Formula; Functional; Minimum adsorbate–surface Ru–Al distance [Å]; d_min(Ru_ads-Ru_surf) [Å]; Minimum adsorbate–surface O–Al distance [Å]; Longest Ru-O bond length in the adsorbate [Å]; Adsorbate O–H bond length [Å]
RuO(OH) adsorbed on Al-terminated RuAl(100); rev-vdW-DF2; 2.58; 2.94; 1.78; 2.13; 0.97